Q: What does the RPA on a reaction (on r2SCAN's orbitals) give for InSiTe3 (space group P-31m)?
A: The exothermicity of O₂ uptake (RPA) is 8.72 eV per molecule.

Task: estimate the the RPA on a reaction (on r2SCAN's orbitals, with some energies from r2SCAN) result for ScWN3 (space group R3c) (remark: with the correction of another form of a product).
Answer: exothermicity of O₂ uptake (RPA) 8.06 eV per molecule

Task: estimate the the RPA on a reaction (on r2SCAN's orbitals) result for HgNa₂Te₂ (space group #72).
Answer: exothermicity of O₂ uptake (RPA) 4.52 eV per molecule

Q: What does the RPA on a reaction (on r2SCAN's orbitals, with some energies from r2SCAN) give for Rh₃Cr₂ (space group #139) (reaction: uptake_O2) (remark: from its rivals)?
A: The exothermicity of O₂ uptake (RPA) is 7.66 eV per molecule.